DFT results

Crystal	Space group	Functional	Remark	Result	experimental value
Na2PdF4	P21/c	r2SCAN meta-GGA	-	me* along b 5.9 m_0	-
Mg(VO)4(PO4)4	P1	r2SCAN+U	-	closest P–O contact distance 1.51 angstrom; closest V–O contact distance 1.58 angstrom; closest Mg–O contact distance 1.99 angstrom	-
V3Ru2	P4/mmm	r2SCAN meta-GGA	metallic, and in good metals electrons carry most of the heat	B/G ratio 2.52; longitudinal sound velocity vL 6.53 km/s; transverse speed of sound 3.32 km/s; average speed of sound 3.72 km/s; Debye temperature θD 468 K; amorphous limit of the lattice thermal conductivity 1.3 W/(m K)	-
Sb3SeBr4Cl3	P3m1, trigonal	r2SCAN+rVV10	-	valence-band separation Ev1 − Ev2 0.19 eV	-
Zr2Ni2AlBi	I-42d, tetragonal	r2SCAN meta-GGA	-	average electron effective mass 0.67 m_0	-
PuCuSbH	P3m1, trigonal	r2SCAN meta-GGA	-	closest Cu–H contact distance 1.63 angstrom; closest Pu–H contact distance 2.49 angstrom; closest Cu–Sb contact distance 2.55 angstrom	-
Rh6Zn5B	Immm, orthorhombic	r2SCAN meta-GGA	-	bare plasma frequency ωpl 5.52 eV; rms band velocity at the Fermi level 5.93 ×10⁵ m/s; electrical resistivity times electron MFP 10.0 ×10⁻¹⁶ Ω m²; smallest intraband plasma frequency 5.18 eV; max. plasma freq. 5.99 eV; resistivity scaling figure of merit ρλ for the best axis 8.91 ×10⁻¹⁶ Ω m²	-
CdP2	Pna21, orthorhombic	r2SCAN meta-GGA	-	electronic band gap at the r2SCAN level without SOC 1.63 eV	CdP2 (phase not stated): band gap 2.02 eV